Simulation summary

Compound; Space group; Case; Functional; Average volume per atom [Å^3/atom]
monoclinic Hf6Al3C2N; C2/m; -; HISS; 16
tetragonal HfTaSi (hafnium tantalum silicide); P4/nmm; -; DFT-PBEsol; 17
HgGaBr4; P-1; at 4.5 GPa; HSE06+D3(BJ); 25
tetragonal Mo-Ru-Ni compound MoRu2Ni; P4/mmm; -; DFT (r2SCAN); 13